Simulation summary

## hydroxylated wurtzite ZnO(0001) surface with 5.6 OH per nm² in bridge sites, surface Zn atom (bonded to 3 O; 1.5 Å below the adsorbate-free surface's top heavy atom) beside reacted AlMe2Cl (split into C2H6Al (on O) and Cl (on Zn)), adsorbate coverage of 0.92 per nm²
r2SCAN ΔSCF on r2SCAN+rVV10 geometries results
remark: its lab check passed, but had no case like this; the slab has an unscreened polarization field; other products may be lower
final-state (screening) part of the Zn 2p3/2 shift (relative to the substrate's own line): 0.07 eV